Calculated properties

BrF₈N [I4̄]
functional: BSE on r²SCAN
N K-edge linear dichroism: 0.310 Mb
BSE core-exciton binding energy of the first N K-edge peak: 8.0 eV

BScSi [P6̄m2]
functional: PBEsol, Reuss's bound at 300 K
bulk modulus in the Reuss approximation at room temperature calculated with the PBEsol functional: 136 GPa

rhombohedral PbZrO3 [R3m]
functional: LDA, for one domain at 0 K
absolute c-axis piezoelectric strain coefficient d33: 2.9 pC/N

CuSSe [Pmn2₁]
functional: r2SCAN meta-GGA
cell volume per atom: 17.9 Å³/atom

BiCs₂O₆Re [P3m1]
functional: r2SCAN meta-GGA
remark: without LO-TO splitting
highest Γ-point phonon frequency: 916 cm-1

Br₆Li₂Pd [P3̄1m]
functional: HSE06 hybrid DFT
theoretical minimum vertical gap between the valence and conduction bands: 2.14 eV

Zr2Te3 [P3m1]
functional: r²SCAN+D4
theoretical density: 6.73 g/cm3
density of states at the Fermi energy: 0.702 per eV per atom

AlI₂Pd₅ [I4/mmm]
functional: r²SCAN+rVV10
formation energy: -0.43 eV atom⁻¹